{"compound": "rock-salt MgSe", "space_group": "Fm-3m", "experiment": "MgSe (zinc blende, F-43m): band gap = 4.05 eV (300 K)", "method": "PBE0-1/3", "computed smallest direct gap [eV]": 4.802}
{"compound": "tetragonal CuKCs4O2Te", "space_group": "P4/mmm", "method": "MACE-MPA-0+D3(BJ) (machine-learned potential)", "bulk modulus [GPa]": 23}